Formula  Theory  TS Ru···O distance (bond cleavage) [Å]  Rigid-slab imaginary frequency at the first-order saddle point, given as a positive number [1/cm]  Q_ads^TS (Bader, net) [e]  E_ZPE(TS) − E_ZPE(IS) [eV]
reaction RuO(Cp)* → Ru(Cp)* + O* on Ru(0001)  rev-vdW-DF2  2.60  86  -0.57  -0.02